First-principles data

Within RPBE ΔSCF on r²SCAN+rVV10 geometries, a surface Mo atom (bonded to 2 O, H and 10 Mo; 1.1 Å below the adsorbate-free surface's top heavy atom) beside the adsorbed product of the step NH3 → NH2* + H* (NH3 dissociates at a bond to H) on Mo(110)-(2×1) with 0.5 ML of O in threefold hollow sites (coverage = 0.89/nm2) (remark: the product may have lower forms) is found to have an EB(Mo 3d5/2) (EF = 0, calibrated to one experimental line) of 228.24 eV and a XPS chemical shift of Mo 3d5/2 from the substrate component of 0.35 eV.
Within r²SCAN+rVV10, the reaction AsH2* → AsH* + H* (decomposition of an adsorbed fragment; the group's H moves to a surface Si atom that is two bonds from its site, and its As atom bonds to a surface Si atom that is two bonds from its site) at the two atoms of one dimer (Si-AsH2 and Si-H) on clean Si(001)-(2×1) apart from the reaction site (periodic surface cell, 2.36 nm²) (remark: a bare dimer is flat rather than buckled in some state) is found to have a transition-state interatomic distance of the H–Si bond made in the reaction of 1.76 Å, a transition-state interatomic distance of the As–Si bond made in the reaction of 5.40 Å, a TS bond length of the As–H bond that is cleaved of 1.86 Å and a lower limit of the transition-state imaginary frequency of 954 cm-1.